{"compound": "MgPb3S4", "space_group": "R-3m, rhombohedral", "method": "HISS", "calculated largest Eg near the Fermi energy [eV]": 0.967, "calculated gap between the highest occupied and lowest unoccupied levels [eV]": 0.967}
{"compound": "Mo4C3Si", "space_group": "Pmm2", "system": "B substituting for C (site 2 of 3), 16.7% B", "method": "HISS", "electronic density of states near the Fermi level (within about 0.4 eV) [states/eV per atom]": 0.313}